First-principles data

PBE run on Na6CSe in P-6m2, #187 finished: electronic density of states near the Fermi level (within about 0.2 eV) = 0.228 states/eV per atom
PET-MAD-S 1.6 (machine-learned potential) run on ordered Nb0.5Ta0.5Ge in P4/mmm, #123 finished: shear modulus (VRH average) = 52.85 GPa, Hill-averaged Young's modulus = 141.7 GPa, C11 = 222.3 GPa, C12 = 187.9 GPa, C13 = 32.65 GPa, C33 = 381.5 GPa
PET-MAD-S 1.6 (machine-learned potential) run on In4Al4P4Sb3As in R3m, #160, +0.5% equibiaxial strain in (0001) finished: strain energy per atom = 0.484 meV per atom, mean biaxial stress (tension positive) = 0.599 GPa
PBEsol run on Sc2FeO3S in P-6m2, #187, non-spin-polarized finished: unit cell dimension a = 3.248 Å, lattice parameter c = 10.35 Å, ρ_calc = 3.964 g/cm³, mean nearest-neighbour distance = 2.052 Å
MACE-MPA-0 (machine-learned potential) run on KBiZr2O6 in C2/m, -0.75% biaxial strain in the (010) plane finished: atomic volume = 18.8 A^3/atom
mBJ run on La2SiGeO7 in Cm (remark: doubtful) finished: direction-averaged hole mass mh (harmonic mean) = 4.629 m₀
SevenNet-0+D3(BJ) (machine-learned potential) run on NaLiTa2O6 in Fm-3m, #225, at p = 2.5 GPa finished: atomic volume = 12.2 A^3/atom
PBE run on AlNbO4 in P-4m2, on the lattice of TiNbO4 finished: mean nearest-neighbour distance = 1.935 Å, ⟨d⟩ from the Al site to its 4 NNs = 1.940 Å
PBE run on CdZn3S2Se2 in Cmm2, #35 finished: maximum first-shell Zn–neighbour separation r_max = 2.485 Å
LDA run on Mn2FePd3 in Cmmm, #65, sheared by +3.6% between the [100] and [001] axes (remark: doubtful) finished: maximum first-shell Fe–neighbour separation r_max = 2.676 Å
LDA+SOC run on ordered Sn0.5Ge0.5 in P63mc, #186 finished: calculated band-gap energy = 0.00 eV
PBE run on Pb3GeSe4 in Pm-3m finished: calculated band-gap energy = 0.00 eV
PET-OMat-S (machine-learned potential) run on HfWCN in P3m1, #156 (remark: without LO-TO splitting) finished: highest Γ-point phonon frequency = 723 1/cm
PBE+D3 run on ordered AlAs0.5P0.5 in R3m, #160 finished: calculated minimum direct band gap = 2.217 eV
PBEsol run on CsCu2F3 in Cmcm finished: calculated minimum direct band gap = 1.014 eV
PBEsol run on Na2FCl in R-3m, #166 finished: lowest optical phonon frequency at Γ (imaginary shown as negative) = 129.4 1/cm, average high-frequency dielectric constant = 2.319
PBEsol run on GeVCSn in P-4m2, on the lattice of GeSiCSn finished: net spin moment = 0.07 μB per atom
HSE06@PBE run on R-niobium pentoxide, +1% [100] uniaxial strain finished: calculated band-gap energy = 4.06 eV [observed: unstrained Nb2O5 (phase not stated): band gap 3.49 eV (approximate)]
r2SCAN+rVV10 run on Ti3AlN4 in R-3m finished: atomic volume = 9.2 A^3/atom
r2SCAN run on HfZrMo2Si2 in Pmc21, #26, -1.6% equibiaxial strain in (001) finished: maximum first-shell Mo–neighbour separation r_max = 2.721 Å, out-of-plane strain normal to (001) = 1.342 %
PBE+D4+U run on AuBiO2 in P4mm, #99 (remark: doubtful) finished: electronic density of states near the Fermi level (within about 0.2 eV) = 0.140 states/eV per atom
r2SCAN run on tungsten trioxide in Pm-3m, #221 (remark: without LO-TO splitting) finished: highest Γ-point phonon frequency = 566 1/cm
PET-OMAD-S (machine-learned potential) run on Ge2As2STe4 in Cm, #8 finished: lowest optical phonon frequency at Γ (imaginary shown as negative) = -114.0 1/cm
PBEsol run on AlInGa2O6 in P-3m1, -1% biaxial strain in the (0001) plane finished: unit cell dimension a = 3.179 Å, lattice parameter c = 12.07 Å, ρ_calc = 5.930 g/cm³, mean nearest-neighbour distance = 1.956 Å, distance from gallium to the closest atom in its first coordination shell = 1.836 Å, maximum first-shell Ga–neighbour separation r_max = 2.004 Å